DFT results

reaction of adsorbed cyclo[CCHCH(O)CH₂CH₂CH] with adsorbed O to adsorbed cyclo[CCCH₂CH₂CH(O)CH] and OH on Ru(0001)
functional: r²SCAN+rVV10//rev-vdW-DF2
remark: not checked against measurements
reaction energy E_rxn, non-interacting separate adsorbates: 0.51 eV

amorphous indium gallium zinc oxide with an atomic ratio of In:Ga:Zn = 3:1:2, O atom (neighbours Ga at 1.86 Å (which has 5 O), Zn at 1.94 Å (4 O), Ga at 2.00 Å (5 O), Zn at 2.08 Å (4 O)), non-defective cell, melt-quench realization 2, spectrum broadened by 1 eV, photon energies calibrated using the experimental ZnO peak
functional: LAK with a full core hole on r²SCAN geometries
remark: such values missed their lab check; a learned potential made the glass
rising-edge energy at 0.25 Mb in the O K-edge absorption spectrum: 532.84 eV
intensity-weighted mean energy of the O K-edge absorption (528–548 eV): 538.98 eV
energy position of peak 1 of 3 in the O K-edge X-ray absorption near-edge structure: 534.8 eV
energy position of oxygen K-edge XANES peak 2 of 3: 539.8 eV
energy of the 3rd of 3 absorption maxima at the oxygen K edge: 545.6 eV

3C-SiC crystal (F-43m) with 1.8×10²¹ indium atoms per cubic centimeter incorporated on 3.7% of its carbon sites, periodically repeated neutral dopants, lattice constants fixed at the undoped r2SCAN values, no SOC
functional: DFT-r2SCAN
remark: not checked against measurements
hole–dopant scattering potential (rms matrix element × cell volume) for states 0.83 Å⁻¹ apart and 0.26 eV from the band edge: 26 eV Å³

rutile SnO₂, nitrogen on the oxygen site, charge +2, spin 1/2, about C1 symmetry, nucleus: Sn with 6 O at 2.04 to 2.09 Å, 4.31 Å from the atom with the most spin
functional: DFT-HSE06
remark: this charge is never the stable one; the isotropic part lacks core polarization
Fermi contact term of the ¹¹⁹Sn hyperfine interaction: 20.8 MHz
anisotropic part (A∥ − a)/2 of the ¹¹⁹Sn hyperfine interaction: 0.50 MHz

SnF₄ (bulk) in I4/mmm, etch reaction SnF4(s) + H(Me2amd)(g) → SnF3(Me2amd)(g) + HF(g) (Me2amd = N,N'-dimethylacetamidinate)
functional: ωB97M-V//r²SCAN+rVV10
remark: only r2SCAN+rVV10 has a lab check's verdict
overall reaction energy per atom removed: 1.31 eV

Si–Ge bond oxidation reaction between SiH₂(GeH₃)-GeH₃ (cluster representation of SiGe) and the aqueous H₂O₂/HCl system, concerted oxidation pathway, 3 extra explicit waters, 1 mol L⁻¹ pre-associated etchant
functional: LC-ωPBE-D3(BJ)/SMD//B3LYP-D4
remark: this method missed its lab check; ωB97M-V's barriers for Ge and SiGe are far above those from measured etch rates
Gibbs free energy barrier at 25 °C (largest rise from the reactants or any preceding minimum): 162.2 kJ mol⁻¹
base-10 logarithm of the per-bond Eyring rate in s⁻¹ at 25 °C and a pre-associated etchant concentration of 1 mol L⁻¹: -15.6

bare W(110), reaction SiMe2(C2H4CF3)(NMe2) → SiC6H13NF3* + CH3* (SiMe2(C2H4CF3)(NMe2) = (dimethylamino)dimethyl(3,3,3-trifluoropropyl)silane), 1.13 nm² cell
functional: rev-vdW-DF2//r²SCAN+rVV10
remark: not checked against measurements
ΔE_rxn (separated reactants → adsorbed products, surface annealed): -2.69 eV

Si nitride Si-N scission by HF (Si(NH₂)₂F-NHSiH₃ cluster, aqueous phase), 2 added explicit waters, c(etchant) = 1 mol/L, along the associative path
functional: ωB97M-V/SMD//B3LYP-D4
remark: this method missed its lab check
electronic energy of the reactant complex relative to the isolated reactants: -41.0 kJ mol⁻¹
Eel(TS1, Si-F formation) − Eel(separated reactants): -35.4 kJ mol⁻¹
relative electronic energy of the first intermediate (adduct, separated reactants = 0): -124.8 kJ mol⁻¹
electronic energy of the second transition state relative to the separated reactants (Si-O forms and 2 H transfers): -61.3 kJ/mol
ΔEel(separated reactants → adduct IM2): -161.9 kJ mol⁻¹
ΔEel of the H-transfer transition state TS3 vs. separated reactants: -112.2 kJ mol⁻¹

carbon-doped SiGe (F-43m) with a dopant concentration of 3.7×10²⁰ atoms/cm³ (1.56% of the silicon replaced), ordered alloy phase, periodic dopants in the neutral charge state, undoped r2SCAN lattice vectors, spin-orbit effects omitted
functional: DFT-r2SCAN
remark: not checked against measurements
host-band free-carrier density normalised to the dopant density: 0.00

originally adsorbate-free amorphous Al₂O₃ following oxygen-to-fluorine exchange (2.7 O removed per nm², 2 F added per O removed), 1.11 nm^2 surface supercell
functional: r²SCAN+rVV10
remark: a rebuilt layer, which a real surface needn't reach; one patch of a glass that a learned potential made; the slab may be too thin
average Bader charge on added F atoms coordinated to 2 Al: -0.91 e
average F–Al bond length of added F bonded to 2 Al: 1.871 Å

α-cristobalite SiO₂(101) surface with 2.4 OSi(CH3)3 and 2.4 OH groups per nm², O atom (in a molecule with no bond to the surface; bonded to H and C; donating an H bond to O) of intact adsorbed HCOOH, 0.61 nm⁻² coverage
functional: r²SCAN+rVV10
remark: one of several forms of this termination; at best metastable, as a reacted form is lower
bonded O–H distance: 1.00 Å
bonded O–C distance: 1.31 Å
H···O distance of the donated hydrogen bond: 1.67 Å
perpendicular height above the outermost heavy atom of the adsorbate-free substrate: -0.9 Å

wet-chemical scission of the organosilicate low-k model compound Si(OH)₃–CH₃ at its Si–C bond by OH⁻ plus N(CH₃)₄⁺ in aqueous medium, associative reaction path, 1 M etchant as a preformed complex, 3 added explicit waters
functional: LC-ωPBE-D3(BJ)/SMD//B3LYP-D4
remark: this method missed its lab check; the change with temperature is unreliable; B3LYP-D4 and ωB97M-V disagree, so the saddle may be misplaced
base-10 logarithm of the per-bond Eyring rate in s⁻¹ at 80 °C and a pre-associated etchant concentration of 1 mol L⁻¹: -8.6

clean molybdenum (110) surface, reaction WCl4* → WCl3* + Cl* (further dissociation; following WCl5 → WCl4* + Cl*; the grafted W is bonded to four Mo of the surface), periodic surface cell, 1.12 nm²
functional: r²SCAN+rVV10
R(W-Cl) in the transition-state geometry, bond broken: 3.10 Å
lower limit of the transition-state imaginary frequency: 24 cm⁻¹

reaction in which HOCl oxidizes the Si-Si bond of the silicon model cluster Si(OH)₃-SiH₃ in water, concerted oxidation with 3 additional explicit waters, etchant concentration 1 mol L⁻¹
functional: r²SCAN-D4/SMD//B3LYP-D4
remark: this method missed its lab check
free energy of the pre-reaction complex with respect to the isolated reactants at 25 °C: 17.1 kJ mol⁻¹
Gibbs energy of the transition state relative to the separated reactants (2 Si-O bonds form, Si-Si breaks, O-Cl breaks and 3 H transfers, 25 °C): 58.9 kJ/mol
G(product complex) − G(separated reactants) at 25 °C: -470.7 kJ mol⁻¹

intermediate of the gas-phase reaction RuCp2 + Si(NH2)4 → Ru(NH2)Cp + Si(NH2)3(cyclo[CHCHCHCHCH]), singlet, with both the old and the new bonds; second reactant: a molecular model of an amino group; surface modeled: silicon nitride
functional: ωB97X-D3(BJ)
r(Si–C) for the bond made in the reaction: 1.93 Å
bond order (Mayer) of the Si–C bond formed on going from reactants to products: 0.91

otherwise clean Ge₀.₈₇₅Sn₀.₁₂₅(001)-(2×1) coherently strained to Ge (−1.9% strain), reaction H* + H* → H2(g) (recombinative desorption) at the two atoms of one dimer (Ge-H and Ge-H), periodic surface cell, 2.56 nm²
functional: rev-vdW-DF2//r²SCAN+rVV10
remark: not checked against measurements; one random arrangement of the alloy; other bonds change too; the surface rearranged as it relaxed
reaction energy with products at infinite separation: 0.77 eV
surface reaction energy excluding product desorption: 0.72 eV
desorption energy of the gaseous product: 0.05 eV